We ran PET-OMat-S (machine-learned potential) on the Ag-In-Sn compound Ag5In2Sn (I4/mmm) (remark: without LO-TO splitting) and found that its highest phonon wavenumber at q = 0 (without LO–TO splitting) is 162 1/cm.
When the Zr-V-Fe-Co compound ZrVFe3Co (R3m) is calculated with r2SCAN meta-GGA (remark: doubtful), the electronic density of states near the Fermi level (within about 0.4 eV) is 0.889 states/eV per atom and the largest local magnetic moment (spin contribution) is 2.108 Bohr magnetons.
We ran MACE-MPA-0 (machine-learned potential) on ordered CdTe0.75S0.25 (Amm2) and found that its V/N is 35.6 Å^3/atom.
When Ag6Sn (R-3m) is calculated with optB88-vdW (remark: doubtful: it includes the strain energy of another functional's geometry), the E_f is 0.02 eV atom⁻¹.
When CaHgGa6 (P4/mmm) (at 5 GPa) is calculated with MS2, the electronic density of states near the Fermi level (within about 0.2 eV) is 0.248 states/eV per atom.
We ran HSE06 hybrid DFT on Ga4As3Bi (P-43m) (under +4.5% shear between [001] and [110]) (remark: doubtful: the result may have an error that comes from the set-up or the analysis) and found that its ΔE vs. the undeformed cell is 8.866 meV per atom and its stress in shear is 2.357 GPa.
We ran LAK on BiTeSe3 (P21/m) (at 2 GPa) and found that its electronic density of states near the Fermi level (within about 0.2 eV) is 0.290 states/eV per atom.
When the Mn-Fe-Co-Pt compound MnFe2Co4Pt2 (P3m1) ((0001) plane strained biaxially by +2%, remaining dimensions unchanged) is calculated with HSE06 hybrid DFT, the calculated band gap is 0.00 eV.
When the U-Co-Ni-In compound UCo2Ni2In (P-4m2) is calculated with SevenNet-0 (machine-learned potential), the E_f is -0.17 eV atom⁻¹.
We ran HSE06 hybrid DFT on ordered Ta0.5Nb0.5Co2 (P63mc) and found that its calculated band gap is 0.00 eV.
When ordered Al0.625Ga0.375N (C222) is calculated with mBJ, the calculated band gap is 3.66 eV.
We ran HSE06+D3(BJ) on CO2 (R-3c) and found that its calculated band gap is 8.46 eV.